DFT results

With HSE06@PBE, we obtain for SrCaZr$_{2}$O$_{6}$ (P4/mmm) a computed min. direct gap of 5.597 eV. Calculations on Mn$_{6}$O$_{7}$F$_{5}$ (Cm) with r2SCAN meta-GGA yield a magnetic moment of 1.28 μB/atom. With PBE+D3(BJ), we obtain for Mn$_{4}$SeTe$_{3}$ (P4mm) (remark: not the ground state) a density of 6.968 g/cm^3, an average nearest-neighbor distance of 2.487 Å, a cell length a of 3.642 Å, a unit-cell parameter c of 12.24 Å and an average nearest-neighbor distance at the 8-coordinate Mn site of 2.541 Å. With GFN1-xTB (tight binding), we obtain for boron nitride (BN) (P$\bar{6}$m2) (+1.5% biaxial strain parallel to (0001)) (remark: doubtful) a harmonic mean of the directional hole effective masses of 1.918 mₑ. Calculations on Al$_{3}$P$_{2}$As (P3m1) with PET-OMat-S (machine-learned potential) yield a bulk elastic modulus of 77 GPa. Calculations on CoPd (P3m1) (+1% biaxial strain parallel to (11$\bar{2}$0)) with DFT (PBE) yield an atomic volume of 13.5 A^3/atom. With DFT (PBEsol), we obtain for HfTiV$_{2}$N$_{4}$ (P2/m) an atomic volume of 9.4 A^3/atom. Calculations on GaAlNP (R3m) with PET-MAD-S 1.6 (machine-learned potential) yield a Voigt–Reuss–Hill shear modulus of 54.25 GPa, a VRH-averaged elastic modulus E of 137.6 GPa, a single-crystal elastic constant C11 of 164.0 GPa, a single-crystal elastic constant C12 of 56.97 GPa, a single-crystal elastic constant C13 of 50.88 GPa and a single-crystal elastic constant C33 of 257.6 GPa. With DFT (PBE), we obtain for Lu$_{2}$InGaO$_{6}$ (P$\bar{6}$m2) a CBM effective mass of 0.34 mₑ. Calculations on V$_{2}$CSi (R$\bar{3}$m) with PW91 yield a DOS near E$_{F}$ (about ±0.2 eV) of 0.971 states/eV per atom and a mean carrier speed at the Fermi energy of 2.856 10⁵ m/s. With PBE+U, we obtain for BaMn$_{3}$V$_{4}$O$_{12}$ (P1) a formation enthalpy of -2.42 eV per atom. With r²SCAN+rVV10, we obtain for AuN₂ (Fmmm) (cell parameters taken from AuO₂) a DOS near E$_{F}$ (about ±0.2 eV) of 0.686 states/eV per atom and a mean carrier speed at the Fermi energy of 3.481 10⁵ m/s. Calculations on K2NiF4-type strontium orthostannate (I4/mmm) (+1.5% biaxial strain parallel to (001), zero out-of-plane strain) with rigid-ion Morse (force field) yield an E(ε) − E(0) of 5.398 meV atom⁻¹ and a mean in-plane stress σ$_{∥}$ (positive = tensile) of 3.670 GPa. With r2SCAN meta-GGA, we obtain for Ge$_{2}$SSe$_{3}$ (C2) (uniaxial strain ε = -0.8% along [001]) an E(ε) − E(0) of 0.129 meV atom⁻¹ and a uniaxial stress σ (positive in tension) of -0.179 GPa. With BLYP, we obtain for PbPtAs$_{2}$ (R3m) (at 4 gigapascals) an atomic volume of 27.7 A^3/atom. With PBE+D3(BJ), we obtain for W$_{2}$SSe$_{3}$ (P3m1) an atomic volume of 19.2 A^3/atom.